According to r2SCAN, ordered ZrSn$_{0.125}$Si$_{0.875}$ (No. 2) has a volume of 18.3 Å³ per atom.
At the r2SCAN level, Dy3Ni3Ga8 (Immm) shows a volume of 16.8 Å³ per atom.
At the r2SCAN level, N$_5$Sc$_4$Ti (No. 139) shows a volume of 10.9 Å³ per atom.
According to r²SCAN+rVV10, Ba$_2$RbSb$_5$ (No. 36) has a volume of 37.8 Å³ per atom.
According to r²SCAN+rVV10, AsBeCa$_2$P (No. 12) has a volume of 20.8 Å³ per atom.
According to r²SCAN+rVV10, Ca$_2$Ga$_2$GeO$_7$ (No. 4) has a volume of 13.3 Å³ per atom.
According to r2SCAN, Ge$_6$Rh$_7$Tm$_4$ (No. 229) has a volume of 16.7 Å³ per atom.
At the r2SCAN level, C$_4$HfZr$_4$ (No. 12) shows a volume of 14.4 Å³ per atom.